Computed values

- α-cristobalite SiO₂(101) surface with 4.9 single silanol groups per nm², band of the skeletal bend at CH bonded to two C and Hf (mixed with the skeletal bend at Hf bonded to 11 C and O; the highest in wavenumber of 3 such; 2 modes per cell) at the reacting site after the step O-H* + Hf(MeCp)2Me(OMe) → O-Hf(MeCp)2Me* + MeOH, computational cell 1.6 nm² in area: DFT (PBEsol) (remark: such values missed their lab check in r2SCAN+rVV10; the product may have lower forms) intensity-weighted band centre (harmonic) 840 cm^-1
- shorted metal-ferroelectric-metal structure of Pca2_1 HfO₂(001) with Ru(0001) as top and bottom electrodes, 8 cation planes thick, hcp Ru strained to fit the film, abrupt single-domain model, polarization counted from cubic fluorite, polarized from bottom to top, with one O moved from the film's outermost layer into the electrode at the bottom interface, one per 79 Å², neutral cell, planes counted from the interface that the polarization points away from: r2SCAN+rVV10 (remark: not checked against measurements; the electrode is strained by up to 6.4%; the moved atom left the layer that it was put in) defect-induced band shift in cation layer 1 with respect to the Fermi level -0.05 eV, defect-induced band shift in cation layer 2 with respect to the Fermi level -0.14 eV, defect-induced band shift in cation layer 3 with respect to the Fermi level -0.13 eV, defect-induced band shift in cation layer 4 with respect to the Fermi level -0.10 eV, defect-induced band shift in cation layer 5 with respect to the Fermi level -0.07 eV, defect-induced band shift in cation layer 6 with respect to the Fermi level -0.04 eV
- non-crystalline In–Ga–Zn oxide with [In]:[Ga]:[Zn] = 4:2:3, Ga atom (bonded to 5 O; 3.71 Å from the defect) at an O vacancy holding one H (charge -1; as H on metal; the missing O was bonded to 2 In and 2 Zn; nearest metals In at 1.7 Å, In at 2.1 Å, Zn at 2.3 Å, Zn at 2.3 Å and In at 3.2 Å): DFT (r2SCAN) (remark: not checked against measurements; a learned potential made the glass; metals trap two of the electrons, and in HSE06 such forms are almost never as stable as charge +1; without the cell's charged background, about 0.2 eV higher per unit of positive charge; with the core hole its sign may differ) initial-state Ga 1s binding energy relative to the average for gallium in the defect-free film 0.13 eV, Ga 1s binding energy shift without final-state effects, relative to the same atom in the absence of the defect 0.11 eV
- isolated Ir adatom on Au(111) under 1.5% biaxial compressive strain: transition-state theory on RPBE with r2SCAN+rVV10's prefactor (remark: not checked against measurements; functionals disagree on its spin; the prefactor is assumed, and may be tenfold off) exchange frequency per pathway with a surface atom at 25 °C 130000 s⁻¹, exchange frequency per pathway with a surface atom at 100 °C 3.7e+06 s⁻¹, exchange frequency per pathway with a surface atom at 250 °C 1.6e+08 s⁻¹, exchange frequency per pathway with a surface atom at 400 °C 1.3e+09 s⁻¹
- amorphous In-Ga-Zn oxide (In:Ga:Zn = 2:1:3), O atom (neighbours Zn at 1.94 Å (which has 5 O), In at 1.98 Å (6 O), In at 2.03 Å (6 O); 2.8 Å from the defect) at interstitial H (charge -1; as H on metal; nearest metals Ga at 1.6 Å, Zn at 1.9 Å, Zn at 3.1 Å, In at 3.2 Å and In at 3.3 Å): DFT (r2SCAN) (remark: such values missed their lab check; a learned potential made the glass; usually not the lowest form at this charge; includes a lasting rearrangement of the glass) electric quadrupole coupling constant C_Q of the O-17 nucleus 4.42 MHz, asymmetry ηQ of the quadrupole coupling tensor 0.36
- the gas-phase protolysis MoF5 + HCOOH → Mo(HCOO)F4 + HF: ωB97X-D3(BJ) r(Mo–F) of the reacting bond in the first reactant 1.81 angstrom, first-reactant Mayer bond order for the Mo–F bond that undergoes reaction 0.96, q_Hirshfeld(Mo) in the first reactant 1.08 e, reacting H-O bond distance in reactant 2 0.97 angstrom, BO_Mayer(H–O) of the reacting bond in reactant 2 0.95
- amorphous indium zinc oxide with an atomic In:Zn ratio of 1:1, hydroxyl's O at interstitial H (charge +1): r2SCAN with half a core hole (remark: such values missed their lab check; a learned potential made the glass; some sites aren't minima in HSE06; some sites include a lasting rearrangement of the glass) mean of 28 site-resolved O K-edge NEXAFS onsets (threshold of 0.25 Mb, spectra broadened by 1 eV and calibrated to the experimental peak of ZnO) 533.15 eV, lowest O K-edge XAS onset energy among 28 sites (at a cross section of 0.25 Mb, broadened by 1 eV, aligned to the experimental ZnO peak) 532.12 eV, O K-edge onset (σ = 0.25 Mb, 1 eV broadening, calibrated to expt. ZnO peak, max. of 28 sites) 533.95 eV, variability (1 SD) of the O K-edge absorption threshold across 28 sites 0.52 eV, O K-edge XANES onset at 0.25 Mb (mean of the 9 sites with 2 In and 1 Zn nearest neighbours, broadened by 1 eV, energy scale aligned to the measured ZnO peak) 533.02 eV, onset energy E_onset of the O K absorption edge at 0.25 Mb (average of the 8 sites with a first coordination shell of 3 In, 1 eV broadening, calibrated against the measured ZnO peak) 532.78 eV
- a single Na adatom on bare AlN(10-10): transition-state theory on r2SCAN+rVV10 (remark: this method missed its lab check on barriers) k_hop,2 per path, second-easiest direction (T = 25 °C) 0.53 s⁻¹, k_hop,2 per path, second-easiest direction (T = 100 °C) 280 s⁻¹, k_hop,2 per path, second-easiest direction (T = 250 °C) 340000 s⁻¹, k_hop,2 per path, second-easiest direction (T = 400 °C) 1.8e+07 s⁻¹
- zinc-blende GaP (space group F-43m), S on P's site next to a vacancy of Ga, charge -1, spin 1/2, about Cs symmetry, nucleus: P with 3 Ga at 2.33 to 2.37 Å, with the most spin, mean of 2 alike: DD-PBE0 on HSE06 geometries (remark: the isotropic part lacks core polarization) isotropic ³¹P hyperfine coupling constant 421 MHz, axial hyperfine parameter b of phosphorus-31 (with A∥ = a + 2b) 104 MHz
- SiO2 on Si(110), interstitial H (charge +1; 1.3 Å into the Si from the interface; nearest its centre are H at 0.0 Å, Si at 1.6 Å and Si at 1.6 Å) in a stack: PBEsol on HSE06 geometries (remark: atoms' shifts narrowly missed their lab check; one small model of the interface) initial-state Si 2p binding energy shift due to the defect, for a single atom 3.3 Å from the defect centre 0.55 eV, initial-state ΔBE(Si 2p) due to the defect (avg. of 2 atoms, 3.4 Å from defect center) 0.41 eV, initial-state O 1s binding energy shift due to the defect, for a single atom 3.5 Å from the defect centre 0.47 eV, initial-state Si 2p binding energy shift due to the defect, for a single atom 3.6 Å from the defect centre 0.55 eV, initial-state O 1s binding energy shift due to the defect, for a single atom 3.7 Å from the defect centre 0.55 eV, initial-state Si 2p binding energy shift due to the defect, for a single atom 3.7 Å from the defect centre 0.37 eV
- film of HfO₂ on SiO₂-covered Si(110), Hf atom (bonded to 6 O at 1.94 to 2.70 Å; 2.3 Å from the defect's centre; 1.4 Å into the amorphous HfO2 from the SiO2/HfO2 interface nearest the channel's upper face) at an O vacancy (charge +2; 0.6 Å into the amorphous SiO2 from the SiO2/HfO2 interface nearest the channel's upper face) in a stack: hybrid DFT (HSE06) (remark: one small model of the interface; includes a wider rearrangement of the stack) Hf IAO charge (ground state) 1.59 e
- O vacancy near the interface of Hf₀.₅Zr₀.₅O₂ on SiO₂ on Si(001), 2.7 Å into the amorphous SiO2 from interface 2, the first interface of SiO2 with Hf0.5Zr0.5O2, at a site bonded to 2 Si: hybrid DFT (HSE06) (remark: one site in one model; not converged with the cell's size; this method missed its lab check) Fermi energy relative to the Si VBM at which charge states +2 and 0 are equally stable 0.02 eV, distance of the (+2/0) trap level below EC of Si 1.10 eV, thermodynamic transition level ε(+2/0) relative to the valence band maximum of amorphous SiO₂ 3.71 eV, (+2/0) charge transition level below the CBM of amorphous SiO₂ 3.76 eV, thermodynamic transition level ε(+2/0) relative to the valence band maximum of amorphous Hf₀.₅Zr₀.₅O₂ 3.13 eV, (+2/0) charge transition level below the CBM of amorphous Hf₀.₅Zr₀.₅O₂ 2.18 eV
- an NbOI2-type monolayer of TaOCl2, in a form with no polar shift, on its own relaxed lattice: DFT (PBEsol) (remark: not checked against measurements; it has no polar well) E_tot − E_tot(polar) 0.0 meV per 8-atom cell
- amorphous indium zinc oxide with an atomic In:Zn ratio of 1:2, O atom (neighbours Zn at 1.92 Å (which has 4 O), Zn at 1.92 Å (4 O), Zn at 2.01 Å (4 O), Zn at 2.20 Å (4 O)), pristine structure from quench run 3, 1 eV line broadening, absolute energy scale set by the measured peak of ZnO: r2SCAN with half a core hole (remark: such values missed their lab check; a learned potential made the glass) oxygen K-edge XAS onset (0.25 Mb cross-section threshold) 531.73 eV, O K-edge XAS centroid (528–548 eV) 538.79 eV, oxygen K-edge absorption peak energy (1st of 3 peaks) 534.4 eV, hν at the 2nd of 3 O K-edge absorption maxima 537.7 eV, photon energy at the 3rd of 3 O K-edge absorption maxima 547.1 eV
- HfSiO₄ (hafnium(IV) silicate) (space group I4₁/amd), Feᵢ, lowest-energy state along the hop path: DFT (PBEsol) (remark: not checked against measurements) V_rel (q = +3, EF = VBM) 11.3 Å3, relaxation volume in charge state +3 with the Fermi level at the conduction band minimum 22.3 Å3
- gas-phase proton-transfer reaction GaF₃ + H₂O₂ → Ga(OOH)F₂ + HF: collision-limit rate theory on CCSD(T)//ωB97X-D3(BJ) (remark: the same calculation in ωB97M-V missed its lab check on rates; no saddle was found, and the real rate may be far lower) log10 k∞ at 100 °C (upper limit, k∞ in cm³ molecule⁻¹ s⁻¹) -11.9, log10 k∞ at 200 °C (upper limit, k∞ in cm³ molecule⁻¹ s⁻¹) -11.3, log10 k∞ at 300 °C (upper limit, k∞ in cm³ molecule⁻¹ s⁻¹) -11.0, log10 k∞ at 400 °C (upper limit, k∞ in cm³ molecule⁻¹ s⁻¹) -10.7